Relaxed structures from a DFT study of these cases:
- Ru in place of one Ti atom 1.0 Å below the Si-terminated C49-TiSi2(021) surface; axes a < c < b
- Ru in place of one Ti atom 1.3 Å below the Si-terminated C49-TiSi2(021) surface; axes a < c < b
- Ru in place of one Ti atom 4.2 Å below the Si-terminated C49-TiSi2(021) surface; axes a < c < b
- Ru in place of one Ti atom 4.5 Å below the Si-terminated C49-TiSi2(021) surface; axes a < c < b

They can include metastable forms, forms that only their symmetry keeps from distorting, and reference structures, such as a clean host or a free molecule. Many lattices were held, and may come from another functional. Learned potentials proposed many of the starting structures, and made any amorphous part.

A slab (1 Ru, 48 Si and 23 Ti atoms), relaxed in rev-vdW-DF2 with the first 24 atoms held:
72
Lattice="9.3262 0 0 -3.2944 8.7249 0 0 0 25.3" pbc="T T F"
Si 5.663 0.383 5.5
Si 7.674 3.291 5.5
Si 0.358 6.2 5.5
Si 3.088 2.163 5.871
Si 5.099 5.072 5.871
Si -2.217 7.98 5.871
Ti 8.273 0.728 6.526
Ti 0.958 3.636 6.526
Ti 2.968 6.545 6.526
Ti 5.544 2.615 6.798
Ti -1.771 5.523 6.798
Ti 0.239 8.431 6.798
Si 1.403 1.179 7.454
Si 3.414 4.087 7.454
Si 5.425 6.996 7.454
Si 6.144 0.051 7.824
Si 8.154 2.959 7.824
Si 0.839 5.868 7.824
Si 4.296 1.328 8.66
Si 6.307 4.237 8.66
Si -1.009 7.145 8.66
Si 9.037 0.2 9.031
Si 1.721 3.109 9.031
Si 3.732 6.017 9.031
Ti 6.916 1.671 9.703
Ti -0.4 4.575 9.706
Ti 1.607 7.482 9.703
Ti 2.173 0.645 10.013
Ti 4.185 3.556 10.013
Ti 6.198 6.461 10.005
Si 0.055 2.118 10.632
Si 2.059 5.017 10.632
Si 4.069 7.933 10.624
Si 4.769 1.002 10.98
Si 6.788 3.911 10.988
Si -0.534 6.81 10.988
Si 2.947 2.261 11.884
Si 4.961 5.172 11.874
Si -2.36 8.073 11.874
Si 7.677 1.161 12.212
Si 0.358 4.051 12.227
Si 2.352 6.949 12.212
Ti 5.541 2.629 12.834
Ti 0.225 8.429 12.834
Ti -1.764 5.517 12.856
Ti 4.832 7.405 13.117
Ti 0.798 1.583 13.168
Ti 2.822 4.511 13.168
Si 5.956 0.181 13.683
Si 8.014 3.072 13.825
Si 0.684 5.96 13.825
Si 3.496 1.881 14.228
Si 5.492 4.827 14.225
Si -1.849 7.699 14.225
Si 8.908 0.243 15.035
Si 1.625 3.175 15.015
Si 3.646 6.122 15.035
Si 6.29 2.146 15.407
Si 0.941 7.899 15.407
Si -1.033 5.012 15.546
Ru 3.352 8.429 15.904
Ti 2.137 0.65 16.02
Ti 4.168 3.588 16.02
Ti 6.111 6.521 16.042
Ti -0.538 2.481 16.302
Ti 1.51 5.443 16.302
Si 4.71 1.043 16.933
Si 6.671 3.92 17.039
Si -0.584 6.915 17.04
Si 1.831 3.032 17.331
Si 8.818 0.007 17.401
Si 3.835 6.29 17.401

A slab (1 Ru, 48 Si and 23 Ti atoms), relaxed in rev-vdW-DF2 with the first 24 atoms held:
72
Lattice="9.3262 0 0 -3.2944 8.7249 0 0 0 25.3" pbc="T T F"
Si 5.663 0.383 5.5
Si 7.674 3.291 5.5
Si 0.358 6.2 5.5
Si 3.088 2.163 5.871
Si 5.099 5.072 5.871
Si -2.217 7.98 5.871
Ti 8.273 0.728 6.526
Ti 0.958 3.636 6.526
Ti 2.968 6.545 6.526
Ti 5.544 2.615 6.798
Ti -1.771 5.523 6.798
Ti 0.239 8.431 6.798
Si 1.403 1.179 7.454
Si 3.414 4.087 7.454
Si 5.425 6.996 7.454
Si 6.144 0.051 7.824
Si 8.154 2.959 7.824
Si 0.839 5.868 7.824
Si 4.296 1.328 8.66
Si 6.307 4.237 8.66
Si -1.009 7.145 8.66
Si 9.037 0.2 9.031
Si 1.721 3.109 9.031
Si 3.732 6.017 9.031
Ti 6.916 1.667 9.709
Ti -0.398 4.573 9.702
Ti 1.61 7.483 9.709
Ti 2.175 0.649 10.005
Ti 4.183 3.552 10.005
Ti 6.197 6.461 10.001
Si 0.046 2.115 10.639
Si 2.059 5.026 10.639
Si 4.067 7.934 10.625
Si 4.771 1 10.988
Si 6.789 3.905 10.988
Si -0.529 6.811 10.988
Si 2.952 2.258 11.886
Si 4.96 5.173 11.859
Si -2.361 8.074 11.858
Si 7.664 1.144 12.226
Si 0.351 4.056 12.227
Si 2.364 6.967 12.226
Ti 5.538 2.61 12.844
Ti -1.773 5.524 12.834
Ti 0.241 8.438 12.844
Ti 0.808 1.577 13.157
Ti 2.831 4.503 13.157
Ti 4.821 7.413 13.16
Si 5.968 0.172 13.826
Si 7.988 3.073 13.825
Si 0.673 5.983 13.825
Si 3.485 1.889 14.235
Si 5.458 4.786 14.178
Si -1.823 7.745 14.178
Si 8.916 0.284 15.018
Si 1.609 3.186 15.014
Si 3.611 6.099 15.018
Si 6.266 2.126 15.489
Si -0.988 4.981 15.471
Si 0.951 7.928 15.489
Ru 6.301 6.389 15.744
Ti 2.104 0.697 16.05
Ti 4.112 3.601 16.05
Ti -0.556 2.534 16.275
Ti 1.453 5.442 16.275
Ti 3.502 8.324 16.255
Si 4.674 1.066 17.021
Si 6.589 4.063 17.025
Si -0.748 6.942 17.025
Si 1.812 3.046 17.331
Si 4.158 5.968 17.323
Si 5.938 8.543 17.323

A slab (1 Ru, 48 Si and 23 Ti atoms), relaxed in rev-vdW-DF2 with the first 24 atoms held:
72
Lattice="9.3262 0 0 -3.2944 8.7249 0 0 0 25.3" pbc="T T F"
Si 5.663 0.383 5.5
Si 7.674 3.291 5.5
Si 0.358 6.2 5.5
Si 3.088 2.163 5.871
Si 5.099 5.072 5.871
Si -2.217 7.98 5.871
Ti 8.273 0.728 6.526
Ti 0.958 3.636 6.526
Ti 2.968 6.545 6.526
Ti 5.544 2.615 6.798
Ti -1.771 5.523 6.798
Ti 0.239 8.431 6.798
Si 1.403 1.179 7.454
Si 3.414 4.087 7.454
Si 5.425 6.996 7.454
Si 6.144 0.051 7.824
Si 8.154 2.959 7.824
Si 0.839 5.868 7.824
Si 4.296 1.328 8.66
Si 6.307 4.237 8.66
Si -1.009 7.145 8.66
Si 9.037 0.2 9.031
Si 1.721 3.109 9.031
Si 3.732 6.017 9.031
Ti 6.916 1.664 9.708
Ti -0.408 4.581 9.697
Ti 1.613 7.484 9.708
Ti 2.162 0.641 10.018
Ti 4.185 3.568 10.018
Ti 6.196 6.462 10.012
Si 0.049 2.119 10.626
Si 2.056 5.022 10.626
Si 4.051 7.945 10.592
Si 4.773 0.999 10.978
Si 6.775 3.912 10.983
Si -0.54 6.821 10.983
Si 2.952 2.258 11.855
Si 4.978 5.188 11.926
Si -2.368 8.052 11.926
Si 7.667 1.175 12.203
Si 0.353 4.054 12.212
Si 2.335 6.954 12.203
Ti 5.552 2.599 12.83
Ti -1.777 5.527 12.847
Ti 0.256 8.43 12.83
Ru 4.702 7.495 13.01
Ti 0.824 1.615 13.125
Ti 2.801 4.476 13.125
Si 5.971 0.17 13.821
Si 8.005 3.067 13.814
Si 0.685 5.969 13.814
Si 3.472 1.898 14.195
Si 5.593 4.7 14.274
Si -1.695 7.649 14.274
Si 8.953 0.206 14.919
Si 3.696 6.093 14.919
Si 1.614 3.182 14.99
Si 6.273 2.099 15.496
Si -1.006 4.993 15.502
Si 0.979 7.932 15.496
Ti 2.102 0.699 15.997
Ti 4.11 3.603 15.997
Ti 6.151 6.493 15.98
Ti -0.539 2.48 16.222
Ti 1.511 5.445 16.222
Ti 3.466 8.35 16.259
Si 6.68 3.973 17.035
Si -0.631 6.889 17.035
Si 4.681 1.062 17.058
Si 9.142 0.11 17.262
Si 1.842 3.025 17.314
Si 3.853 5.95 17.262

A slab (1 Ru, 48 Si and 23 Ti atoms), relaxed in rev-vdW-DF2 with the first 24 atoms held:
72
Lattice="9.3262 0 0 -3.2944 8.7249 0 0 0 25.3" pbc="T T F"
Si 5.663 0.383 5.5
Si 7.674 3.291 5.5
Si 0.358 6.2 5.5
Si 3.088 2.163 5.871
Si 5.099 5.072 5.871
Si -2.217 7.98 5.871
Ti 8.273 0.728 6.526
Ti 0.958 3.636 6.526
Ti 2.968 6.545 6.526
Ti 5.544 2.615 6.798
Ti -1.771 5.523 6.798
Ti 0.239 8.431 6.798
Si 1.403 1.179 7.454
Si 3.414 4.087 7.454
Si 5.425 6.996 7.454
Si 6.144 0.051 7.824
Si 8.154 2.959 7.824
Si 0.839 5.868 7.824
Si 4.296 1.328 8.66
Si 6.307 4.237 8.66
Si -1.009 7.145 8.66
Si 9.037 0.2 9.031
Si 1.721 3.109 9.031
Si 3.732 6.017 9.031
Ti 6.897 1.673 9.703
Ti -0.413 4.59 9.702
Ti 1.612 7.482 9.69
Ti 2.173 0.646 10.028
Ti 4.179 3.552 10.008
Ti 6.195 6.469 10.008
Si 0.029 2.129 10.616
Si 2.043 5.027 10.621
Si 4.061 7.946 10.621
Si 4.754 0.985 11.004
Si 6.78 3.91 10.988
Si -0.526 6.837 11.003
Si 2.921 2.281 11.856
Si 4.958 5.169 11.876
Si -2.386 8.094 11.856
Si 7.652 1.161 12.21
Si 0.333 4.063 12.21
Si 2.403 6.935 12.2
Ti 5.531 2.634 12.843
Ti -1.794 5.529 12.843
Ru 0.415 8.307 12.848
Ti 0.802 1.595 13.121
Ti 2.804 4.507 13.131
Ti 4.815 7.418 13.131
Si 6.007 0.177 13.807
Si 7.978 3.081 13.805
Si 0.673 5.95 13.807
Si 3.453 1.832 14.186
Si 5.497 4.797 14.215
Si -1.778 7.757 14.187
Si 8.93 0.275 14.984
Si 1.614 3.182 14.984
Si 3.635 6.083 14.981
Si 6.255 2.129 15.479
Si -1.065 5.028 15.477
Si 0.95 7.939 15.472
Ti 4.1 3.597 15.985
Ti 6.127 6.527 15.985
Ti 2.049 0.733 16.078
Ti -0.56 2.535 16.249
Ti 1.456 5.465 16.23
Ti 3.443 8.34 16.229
Si 4.644 1.076 17.001
Si 6.657 3.994 17.037
Si -0.651 6.908 16.999
Si 9.096 0.128 17.306
Si 1.809 3.079 17.306
Si 3.829 5.949 17.301
